First-principles data

| Compound | Symmetry | Case | Method | Calculated minimum direct band gap [eV] |
|---|---|---|---|---|
| LiNaCsP | R3m, #160 | lattice fixed to that of CsNaLiAs | hybrid DFT (HSE06) | 0.761 |